substitutionally Zn-doped Σ5 (210)[001] symmetric tilt GB in fcc Cu, one Zn atom per 0.14 nm² of boundary, pulled along its normal at 0 K with the lateral lattice held, 30-site bicrystal 3.6 Å across at its narrowest with boundaries 12 Å apart, strain counted from the clean bicrystal's length, tension positive
functional: RPBE
remark: not fully relaxed
normal stress under 19.5% tensile strain: 9.6 GPa
normal stress under 21% tensile strain: 9.2 GPa